First-principles data

[ωB97X-D3(BJ)] gaseous CoF(CO)2⁻, doublet, anion of: dicarbonylfluorocobalt: interatomic distance d(Co-F) = 1.843 angstrom, r(Co-C) (center to ligand) = 1.762 angstrom, C-Co-C bond angle = 95 degrees, angle between the Co–C and Co–F bonds = 133 degrees
[ωB97M-V//ωB97X-D3(BJ)] gaseous Ta(NtBu)H3, name: (tert-butylimido)trihydridotantalum (remark: not checked against measurements): first vertical ionization energy = 9.54 eV, first adiabatic ionization energy (cation relaxes to a rearranged structure) = 8.01 eV, vertical EA = 0.51 eV, EA_ad = 0.82 eV, vertical detachment energy of the anion = 1.16 eV
[r2SCAN+rVV10//rev-vdW-DF2] reaction SiHBr2* → SiHBr* + Br* on Si-terminated ZrSi2(021) (axes c < a < b) (remark: not checked against measurements): reaction energy for separately adsorbed reactants and products = -0.84 eV
[RPBE] Si vacancy on Ni/Si-terminated δ-Ni2Si(001), bulk-terminated, minimum-surface-energy termination (remark: the same calculation in r2SCAN missed its lab check on pure metals' adatoms; its lowest form is Si vacancy plus Ni vacancy plus Ni adatom; a lower form of the defect may exist; may not be converged with the cell's size; this ideal face wouldn't be stable in equilibrium): migration barrier parallel to [010] = 0.93 eV, energy of the saddle point for diffusion in the [010] direction with respect to the unreconstructed defect = 0.75 eV
[r2SCAN+rVV10] 10-cation-layer free-standing (11-20) slab of hexagonal wurtzite GaN (P63mc), adsorbate density 3 H2O/29 Å² on each face (remark: this method missed its lab check): surface energy σ (mean of both faces, relative to the crystal and free H2O at 0 K) = -1.14 J/m2, integral adsorption energy per H2O, starting from the uncovered film (negative for exothermic uptake) = -1.982 eV
[RPBE-D3//r2SCAN+rVV10] adsorption structure of HfCl4 on bare, non-hydroxylated β-Si3N4(10-10), coverage 0.76 per nm², reacted: split into HfCl2 (on N and Si) and 2 × Cl (on Si), 2 Hf-Cl bonds opened (remark: not checked against measurements; other products may be lower): ΔE_ads, reactive, from the gas phase (exothermic < 0) = -5.91 eV
[r2SCAN+rVV10] clean Si(001)-2×1, reaction H2O(g) → OH* + H* (dissociative adsorption) at the two atoms of one dimer (bare Ge and bare Ge), 2.36 nm² cell (remark: not checked against measurements): ΔE_rxn from the separated reactants to the product = -1.32 eV
[DFT (PBEsol)] Ruddlesden-Popper Sr3Ti2O7, (001) film at +1% biaxial strain, space group Fmm2, the ideal Ruddlesden-Popper cell's axes a ≤ b, single domain at 0 K and fixed strain (remark: the same calculation in r2SCAN+rVV10 missed its lab check; functionals disagree on whether it's polar; the cell is polar, so this may be a frozen ferroelectric's response; its symmetry isn't settled): large-signal ε_r (E ⊥ film plane, ±1 MV/cm) = 27.1, field-induced polarization perpendicular to the film at 1 MV/cm = 2.31 μC/cm2, energy-storage density W at 1 MV/cm normal to the film = 1.16 J/cm³
[r2SCAN with a full core hole] amorphous In-Ga-Zn oxide (In:Ga:Zn = 1:3:6), mean spectrum of 8 random O atoms, defect-free, quenched sample 1, 1 eV broadening, energy scale calibrated to ZnO's measured peak (remark: such values missed their lab check; a learned potential made the glass): O K-edge XANES onset energy at σ = 0.25 Mb = 532.06 eV, center of gravity of the O K-edge absorption from 528 to 548 eV = 538.59 eV, O K-edge XAS peak position (1st of 2 peaks) = 535.0 eV, O K-edge photoabsorption peak location (no. 2 of 2) = 537.2 eV
[PBE0-D3(BJ)//ωB97X-D3(BJ)] the gas-phase ion-pair formation e⁻ + nBuNH2 → CH3CH2CH2CHNH2⁺ + H⁻ + e⁻, parent molecule: butylamine (remark: not checked against measurements): thermodynamic energy threshold E_thr at 0 K = 8.66 eV
[DFT (PBEsol)] planar-constrained hexagonal h-Al0.83Sc0.17N with 12.5% of the cations replaced by La, fully relaxed, single Al34Sc8La6N48 SQS (remark: not checked against measurements): energy above the wurtzite phase = 150.9 meV per formula unit
[ωB97M-V//ωB97X-D3(BJ)] product complex (PC) for the ligand exchange Pt(CH3)2(CO)2(g) + BH3(g) → PtH(CH3)(CO)2(g) + BH2CH3(g), multiplicity: singlet (remark: not checked against measurements): enthalpy relative to the separated reactants at 298 K = -94.7 kJ/mol
[rev-vdW-DF2] adsorbed PO on Mo(321) (remark: this method missed its lab check): formation energy referenced to gas-phase H2O, PH3 and H2 = -3.05 eV
[PBEsol on HSE06 geometries] monoclinic HfO2 (P21/c), H(i)–Sn(Hf) pair, charge 0, spin 1/2, about C1 symmetry, nucleus: O with 3 Hf at 2.12 to 2.20 Å and 1 Sn at 2.24 Å, 2.24 Å from the atom with the most spin (remark: this charge is never the stable one): ¹⁷O hyperfine coupling (A_xx + A_yy + A_zz)/3 = -89.2 MHz, uniaxial hyperfine constant b of the oxygen-17 nucleus (A∥ = a + 2b) = -12.1 MHz, ¹⁷O quadrupole coupling constant = -1.24 MHz, site spin magnetisation (Voronoi-cell integration) = 0.093 electrons
[r2SCAN meta-GGA] amorphous InGaZnO4 (cooled at 270 K/ps), O atom (bonded to 1 In and 2 Ga at 1.88 to 2.17 Å), defect-free, quenched sample 5 (remark: such values missed their lab check; a learned potential made the glass): ¹⁷O quadrupole coupling constant (C_Q) = 4.78 MHz, quadrupolar asymmetry = 0.47
[rev-vdW-DF2] near-surface O out-diffusion in Ru(0001), 3 O adatoms per cell (5.2 per nm²), the least tightly bound one going from its lowest-energy absorbed state 2.15–4.3 Å deep to the lowest-energy one up to 2.15 Å deep, the rest staying on the surface (remark: not checked against measurements): overall activation barrier E_a (not ZPE-corrected) = 1.48 eV, barrier zero-point correction ΔZPE = -0.03 eV, pre-exponential factor k_0 of the rate coefficient at 300 °C = 8.7e+12 s⁻¹